DFT results

1. Co1 Fe1 Hf2 Ni2 Zr2 [Amm2, #38], 1:1 superlattice: optB86b-vdW density of states N(E) averaged over approximately EF ± 0.4 eV 0.861 states/eV per atom